Simulation summary

With N12, we obtain for a slab cut parallel to the (101) plane of Ca1 Pt5 Y4 (parent-cubic {510} orientation, with a thickness of about 10 Å) a D(E) averaged from about 0.2 eV below to about 0.2 eV above E$_F$ of 0.569 states/eV per atom.
With BLYP, we obtain for the (1 1 0) surface of ordered W$_{1.5}$Mo$_{0.5}$Cr [P4/mmm] (thickness t = 8.6 Å) a D(E) averaged from about 0.2 eV below to about 0.2 eV above E$_F$ of 0.910 states/eV per atom.
With HSE06, we obtain for the (0 0 1) surface of Mn1 Pd4 [I4/m] (thickness t = 5.9 Å) (remark: not the ground state) a D(E) averaged from about 0.2 eV below to about 0.2 eV above E$_F$ of 0.363 states/eV per atom, a degree of spin polarisation around E$_F$ of 21.91 % and a largest local spin magnetic moment μ$_{spin}$ of 4.518 μB.
With optPBE-vdW, we obtain for the (1 0 0) surface of Ba2 Cu3 O5 [Cmmm] (thickness t = 4.0 Å) a D(E) averaged from about 0.2 eV below to about 0.2 eV above E$_F$ of 0.567 states/eV per atom.
Calculations on the (100) surface of CaNi2Ga2 [P4/nmm] (4.1 Å film) with r²SCAN (remark: doubtful) yield a D(E) averaged from about 0.2 eV below to about 0.2 eV above E$_F$ of 0.381 states/eV per atom.
With PBEsol, we obtain for the (0 1 0) surface of Ta1 Ti3 W4 [Cmm2] (thickness t = 9.0 Å) a D(E) averaged from about 0.2 eV below to about 0.2 eV above E$_F$ of 1.313 states/eV per atom.
Calculations on a slab cut parallel to the (111) plane of Ga1 Mg3 (ca. 12 Å thick, outermost gallium exchanged for yttrium) with HSE06 yield a D(E) averaged from about 0.2 eV below to about 0.2 eV above E$_F$ of 0.575 states/eV per atom.
With PBEsol, we obtain for the (1 1 0) surface of Al1 Mn1 Ru1 Ti1 [F$\bar{4}$3m] (thickness t = 4.2 Å) (remark: doubtful) a D(E) averaged from about 0.2 eV below to about 0.2 eV above E$_F$ of 0.735 states/eV per atom, a degree of spin polarisation around E$_F$ of -35.37 % and a largest local spin magnetic moment μ$_{spin}$ of 2.890 μB.